| Formula | Symmetry | Case | Theory | Result |
|---|---|---|---|---|
| NbW | Fd-3m | (111) surface, 11.1 Å film | PBEsol | N(E) within ~0.2 eV of E_F 0.878 states/eV per atom |
| Y4Ag2ZnAl(10-10) surface | R-3m | film thickness 4.4 Å | PBEsol | N(E) within ~0.2 eV of E_F 1.081 states/eV per atom |
| Fe5Pt3Pd2 | P4/mmm | - | MGGAC | N(E) within ~0.2 eV of E_F 0.576 states/eV per atom; spin polarization around the Fermi energy -55.60 %; maximum site-projected spin moment 3.229 μ_B |
| WRuNiSi3(11-20) surface | R3m | film thickness 5.8 Å | r2SCAN+rVV10 | N(E) within ~0.2 eV of E_F 0.598 states/eV per atom |
| LaYNi4Sn2 | P-6m2 | (11-20) surface, 10.9 Å film | PBEsol | N(E) within ~0.2 eV of E_F 0.806 states/eV per atom |
| HfZr2C3 | - | film, in (10-10) orientation,, around 11 Å thick, {211} surface in the parent cubic setting, substitutional Ge on the outermost C sites | r²SCAN | N(E) within ~0.2 eV of E_F 0.240 states/eV per atom |
| BaCa2Mg(110) surface | P4/mmm | film thickness 11.1 Å | HSE06 | N(E) within ~0.2 eV of E_F 1.145 states/eV per atom |
| Ga2AlN2As | Imm2 | (100) surface, 6.8 Å film | PBEsol | N(E) within ~0.2 eV of E_F 0.101 states/eV per atom |